Computed values

compound	symmetry	method	remark	E_mix (ref. LaAlO3 and LaGaO3, both R-3c) [meV per atom]
rhombohedral GaAlLa2O6	R-3	PBEsol	doubtful: the cell and its end members may not have kept one structure	3.766